With HSE06 hybrid DFT, we obtain for a (100)-oriented Cu2CdSiS4 surface (space group I-42m, #121) (13.5 Å film) a theoretical smallest valence-to-conduction band gap at the same k-point of 2.063 eV. In experiments on bulk Cu2CdSiS4 (orthorhombic, Pmn21), the band gap is 2.45 eV.
Calculations on zinc at the boron position (next to 1 F and 3 O) in BiB2O4F (space group P32, #145) (1 in 6) with DFT (PBEsol) yield an energy of substitution of 5.1 eV.